At the rMGGAC level, BeMg4S3Te2 [R3m] shows a computed energy band gap of 2.3 eV.
According to rVV10, ZrPtS$_3$Te [P3m1] has a bulk modulus of 41 GPa.
According to HSE06 hybrid DFT, Pb$_5$Si$_3$ [Amm2] has a formation energy per atom of 0.4 eV/atom.
At the DFT (PBEsol) level, ordered PbSe$_{0.75}$S$_{0.25}$ [Cm] shows a mass density of 6.396 g/cm³, a mean nearest-neighbour (NN) spacing of 2.741 Å, a b-axis lattice constant of 4.028 Å, a c lattice constant of 11.58 Å and a first-shell ⟨d⟩ at the Pb site of 2.874 Å.
At the r2SCAN meta-GGA level, CaCd$_2$Zn$_2$Te$_5$ [R3m] (+0.75% uniaxial strain along [0001]) (remark: without LO-TO splitting) shows a highest optical phonon frequency at Γ of 231 1/cm.
At the rVV10 level, WHfS$_4$ [P$\bar{6}$m2] shows an average volume per atom of 20 Å³ per atom.
According to DFT (PBEsol), ordered Sn$_{0.25}$Si$_{0.25}$Ge$_{0.5}$ [R3m] (-3% biaxial strain in the (0001) plane) has a density of states N(E) averaged over approximately E$_F$ ± 0.2 eV of 0.106 states/eV per atom, a strain energy per atom of 20.75 meV per atom and a ⟨σ$_∥$⟩ (tension positive) of -4.507 GPa.
According to SevenNet-0 (machine-learned potential), Pb$_6$MgSe$_7$ [I4/mmm] (on the lattice of Pb6CdSe7) has a lowest zone-center optical phonon frequency (negative if imaginary) of -98.18 1/cm.
According to SevenNet-l3i5 (machine-learned potential), CaCoPH [R$\bar{3}$m] has a modulus of rigidity (Hill average) of 27.64 GPa, a Young's modulus E in the Hill approximation of 74.15 GPa, a stiffness matrix element C11 of 119.4 GPa, a stiffness matrix element C12 of 77.86 GPa, a stiffness matrix element C13 of 45.03 GPa and a stiffness matrix element C33 of 127.8 GPa.
According to HSE06 hybrid DFT, Cu$_2$CdSnS$_2$Se$_2$ [C2] (-0.75% biaxial strain in the (001) plane) has an average volume per atom of 23 Å³ per atom.
According to HSE06 hybrid DFT, GeSnSSe [Cm] (remark: doubtful: it relaxed to a cell whose proportions differ from the given one's by over 8%) has a formation energy per atom of -0.3 eV/atom.
At the DFT (PBEsol) level, Y$_2$PdAl$_6$ [P$\bar{3}$m1] shows a formation energy per atom of -0.6 eV/atom.
According to DFT-LDA, cubic HfO$_2$ has a computed energy band gap of 3.6 eV. When HfO2 (amorphous) is measured, the band gap is 5.7 eV (electron energy loss spectroscopy).
According to r2SCAN meta-GGA, Sn$_3$Ge$_2$Si [I$\bar{4}$m2] (remark: doubtful: the gap is so narrow that the bands may be crossed or inverted) has a computed energy band gap of 0.1 eV.
At the HSE06 hybrid DFT level, ordered CdSnP$_{1.5}$Sb$_{0.5}$ [C2] shows a hole effective mass (harmonic mean over directions) of 0.138 m₀.
At the MACE-MPA-0 (machine-learned potential) level, Au$_2$AgGa [R$\bar{3}$m] shows a formation energy per atom of -0.1 eV/atom.
According to r²SCAN+rVV10, PtGaSi [F-43m] has a formation energy per atom of -0.5 eV/atom.
According to HSE06 hybrid DFT, La$_2$PdSi [Amm2] (on the lattice of La2CuSi) has a density of states N(E) averaged over approximately E$_F$ ± 0.2 eV of 0.459 states/eV per atom and a mean Fermi velocity ⟨v$_F$⟩ of 2.700 10⁵ m/s.
According to HSE06 hybrid DFT, ordered In$_{0.5}$Al$_{0.5}$N [R3m] (+3% biaxial strain in the (10-10) plane, other dimensions held) has a computed energy band gap of 1.6 eV. Experiment gives In0.5Al0.5N (alloy, wurtzite, P63mc) an optical gap of 2.56 eV (film, sputtered on sapphire, degenerate n-type 10^20-10^21 cm-3, Burstein-Moss shifted).
According to DFT (PBEsol), ZnRh$_2$NiC [P4/mmm] has an average volume per atom of 12 Å³ per atom.
At the HSE06 hybrid DFT level, MgHgO2 [R-3m] (-1% uniaxial strain along [1-100]) shows an a of 3.195 Å, a c lattice constant of 18.08 Å, a mass density of 7.953 g/cm³, a mean nearest-neighbour (NN) spacing of 2.014 Å, a shortest center-to-vertex distance in the Mg coordination polyhedron of 2.110 Å and a maximum first-shell Mg–neighbour separation r$_{max}$ of 2.124 Å.
According to DFT (PBEsol), YAlO$_3$ [P6$_3$cm] has a CBM effective mass of 0.41 m₀.
At the PBEsol+D3 level, SeS$_2$ [C2] (+1% uniaxial strain along [010]) shows a computed energy band gap of 1.3 eV.
According to rMS-RPBEl, Pb$_3$Mg$_2$S$_5$ [R$\bar{3}$m] (remark: doubtful: it includes the strain energy of another functional's geometry) has a formation energy per atom of -0.8 eV/atom.
According to r2SCAN meta-GGA, ordered InGa$_{0.5}$Al$_{0.5}$O$_3$ [P$\bar{6}$m2] (at 10 GPa) (remark: without LO-TO splitting) has a highest optical phonon frequency at Γ of 797 1/cm.
At the DFT-LDA level, YPd$_2$Al [P6$_3$/mmc] (at 6 GPa) shows a density of states N(E) averaged over approximately E$_F$ ± 0.2 eV of 0.547 states/eV per atom.
According to rev-vdW-DF2, ordered Mg$_{0.5}$Cd$_{0.5}$Se$_{0.5}$S$_{0.5}$ [P1] (remark: doubtful: it includes the strain energy of another functional's geometry) has a formation energy per atom of -1.0 eV/atom.
At the optB86b-vdW level, the titanium copper boride Ti2CuB2 [P4/mbm, no. 127] shows a density of states N(E) averaged over approximately E$_F$ ± 0.2 eV of 0.559 states/eV per atom.
At the DFT-LDA level, AlBNP [Pmm2] (-3% biaxial strain in the (010) plane, other dimensions held) shows a density of states N(E) averaged over approximately E$_F$ ± 0.2 eV of 0.156 states/eV per atom, a mean Fermi velocity ⟨v$_F$⟩ of 8.870 10⁵ m/s, a strain energy per atom of 24.13 meV per atom and a ⟨σ$_∥$⟩ (tension positive) of -12.16 GPa.
According to HSE06 hybrid DFT, HfBi$_2$ [P4/nmm] has a lowest zone-center optical phonon frequency (negative if imaginary) of 47.91 1/cm.
At the HSE06 hybrid DFT level, hexagonal delafossite ScCuO$_2$ (+2% uniaxial strain along [0001]) shows a computed energy band gap of 3.7 eV. Experimentally, unstrained ScCuO2 (phase not stated) has an optical gap of 3.3 eV.
At the DFT (PBEsol) level, LaScPt$_2$Zn [I$\bar{4}$m2] (-3% biaxial strain in the (001) plane) shows a density of states N(E) averaged over approximately E$_F$ ± 0.2 eV of 0.659 states/eV per atom, a strain energy per atom of 15.79 meV per atom and a ⟨σ$_∥$⟩ (tension positive) of -4.428 GPa.